Computed values

## CuHgSCl in Pmma
r2SCAN+rVV10 results
magnitude of the S quadrupole coupling constant: 15.7 MHz
highest nuclear quadrupole resonance frequency of sulfur: 7.95 MHz

## CaCo4Zn8 in I4/mmm
r²SCAN results
magnitude of the Co quadrupole coupling constant: 22.2 MHz
highest nuclear quadrupole resonance frequency of cobalt: 4.25 MHz

## TiNbS4 in P2/m
r2SCAN+rVV10 results
magnitude of the Nb quadrupole coupling constant: 44.5 MHz
highest nuclear quadrupole resonance frequency of niobium: 7.40 MHz

## PdPt3Zn4 in I4/mmm
r²SCAN results
magnitude of the Zn quadrupole coupling constant: 6.32 MHz
highest nuclear quadrupole resonance frequency of zinc: 1.82 MHz

## NH4InI4 in I4_1/a
r2SCAN+rVV10 results
magnitude of the H quadrupole coupling constant: 0.210 MHz
highest nuclear quadrupole resonance frequency of hydrogen: 0.158 MHz
main component Vzz of the EFG tensor at In: 2.94 ×10²¹ V/m²
η of the EFG at In: 0.00
magnitude of the In quadrupole coupling constant: 54.9 MHz
highest nuclear quadrupole resonance frequency of indium: 9.14 MHz

## Sr5BiNi2O10 in I4/mmm
r2SCAN+U results
magnitude of the Ni quadrupole coupling constant: 11.5 MHz
highest nuclear quadrupole resonance frequency of nickel: 5.74 MHz

## RhCuZnGa in Pmmm
r²SCAN results
magnitude of the Ga quadrupole coupling constant: 18.9 MHz
highest nuclear quadrupole resonance frequency of gallium: 9.66 MHz

## CsAu3S2 in P-3m1
r2SCAN+rVV10 results
magnitude of the S quadrupole coupling constant: 0.148 MHz
highest nuclear quadrupole resonance frequency of sulfur: 0.074 MHz

## C5H5NS in P2_1/c
r2SCAN+rVV10 results
magnitude of the S quadrupole coupling constant: 31.3 MHz
highest nuclear quadrupole resonance frequency of sulfur: 17.0 MHz

## NiGe4 in I4/mmm
r²SCAN results
magnitude of the Ge quadrupole coupling constant: 26.0 MHz
highest nuclear quadrupole resonance frequency of germanium: 4.32 MHz

## ordered LaPd2In0.5Al1.5 in P-4m2
r²SCAN results
magnitude of the In quadrupole coupling constant: 30.1 MHz
highest nuclear quadrupole resonance frequency of indium: 5.01 MHz

## V2NiRh5 in I4/mmm
r²SCAN results
magnitude of the Ni quadrupole coupling constant: 0.773 MHz
highest nuclear quadrupole resonance frequency of nickel: 0.386 MHz